Computed values

tetragonal Cu2 F2 O1 Se1 Sr2 [P4mm] | HSE06 | theoretical electronic band gap 1.69 eV
orthorhombic Co1 Ge2 Nd1 [Cmcm] | PBEsol | mean atomic volume 17.8 Å^3/atom
Nb2MoSe2Te4 [P3m1], Cl substituting for Se (site 1 of 2), 1 in 8 | r2SCAN+rVV10 | lattice constant a 3.546 Å | unit-cell parameter c 21.26 Å | ⟨d_NN⟩ (dopant site, 3-fold coordination) 2.566 Å | per-atom volume change ΔV/V_0 0.105 %
monoclinic Ta2 W1 [C2/m], Nb_W, 1-in-12 replacement | r²SCAN | lattice constant a 10.35 Å | lattice parameter b 3.238 Å | unit-cell parameter c 6.552 Å | ⟨d_NN⟩ (dopant site, 8-fold coordination) 2.810 Å | per-atom volume change ΔV/V_0 0.327 %